* Fe3Co3Ni4 (P3m1): HSE06 theoretical band gap Eg 0.00 eV
* Ag2Cu3PdSn2 (Pm): r²SCAN-L theoretical band gap Eg 0.00 eV
* Sr3IrO6 (Fm-3m): HSE06 theoretical band gap Eg 1.47 eV
* Mn5Fe (Cm), ε_biax = -0.8% in the (100) plane: HSEsol theoretical band gap Eg 0.00 eV
* Hf3ScP4 (P3m1): PBEsol theoretical band gap Eg 0.00 eV
* CaFe2B2 (I4/mmm): HSE06 theoretical band gap Eg 0.00 eV
* SiO2 (P1), uniaxial strain ε = -1% along [100]: PBEsol (remark: doubtful: it relaxed to a cell whose proportions differ from the given one's by over 8%) theoretical band gap Eg 5.77 eV; vs experiment: unstrained SiO2 (α-quartz, P3121): band gap 8.9 eV
* CoAl6 (R-3m), moments aligned ferromagnetically: PBEsol theoretical band gap Eg 0.00 eV
* MgSnBr6 (P312): PBE0 theoretical band gap Eg 2.37 eV
* UBi2O6 (P-3m1), +1.5% (0001) biaxial strain, out-of-plane dimension fixed: HSE06 theoretical band gap Eg 2.79 eV
* rock-salt GaP (Fm-3m): HSEsol+SOC theoretical band gap Eg 0.00 eV; vs experiment: GaP (phase not stated): band gap 2.24 eV (indirect, approximate)
* Hf3Te2 (I4/mmm), [100] axis strained by +2.25%, remaining dimensions unchanged: vdW-DF2 theoretical band gap Eg 0.00 eV
* Pt6ZnSb (P4/mmm), +1.2% biaxial strain in the (001) plane: r²SCAN theoretical band gap Eg 0.00 eV
* Ge2Bi2Se5, 2D form: GW (G0W0@r²SCAN) theoretical band gap Eg 0.99 eV
* MgHg2Zn3Se6 (Pmm2), under 2 GPa: r²SCAN+D4 theoretical band gap Eg 0.97 eV
* MnFe2PtNi2 (P4mm), +2% biaxial strain in the (001) plane, other dimensions held: PBEsol (remark: doubtful) theoretical band gap Eg 0.00 eV